- Rb2SnCl4 (C2/m): PBEsol (remark: doubtful) mean electron effective mass 0.77 electron masses
- KBa2BiO5 (Immm), -1% biaxial strain in the (010) plane: r2SCAN mean electron effective mass 0.76 electron masses
- ScSeCl (Pmmn): r2SCAN+D3(BJ) mean electron effective mass 2.00 electron masses
- KCN (potassium cyanide) (R3m), at 5 GPa: LDA mean electron effective mass 0.73 electron masses
- Li8TiSnO8 (Amm2): HSE06 mean electron effective mass 0.72 electron masses
- Cd4OS3 (Pmn2_1), +1.5% uniaxial strain along [100]: r2SCAN mean electron effective mass 0.14 electron masses
- GeC (germanium carbide) (R3m), on the lattice of SiC: LAK mean electron effective mass 0.48 electron masses
- BiSO (I4/mmm): r2SCAN mean electron effective mass 0.34 electron masses
- Ti2SiGeO8 (I-4m2): LDA (remark: doubtful) mean electron effective mass 3.10 electron masses
- Na2SnBrI3 (I4mm), at 3 GPa: PBEsol (remark: doubtful: the k-mesh, or the interpolation on it, may be too coarse) mean electron effective mass 0.10 electron masses
- C20H16Br2 (P-1), -0.75% biaxial strain in the (001) plane: r2SCAN+D3(BJ) mean electron effective mass 1.48 electron masses
- CaTiO3 (calcium titanium trioxide) (I4/m): PBEsol mean electron effective mass 2.54 electron masses